{"compound": "Si₄GeC₂Sn", "space_group": "Pm", "system": "Pm order with 57% unlike pairs", "method": "SevenNet-l3i5 (machine-learned potential)", "remark": "doubtful: it relaxed to a cell whose proportions differ from the given one's by over 8%", "energy difference ΔE with respect to the Pm arrangement having 71% dissimilar-atom pairs [meV atom⁻¹]": 71.15}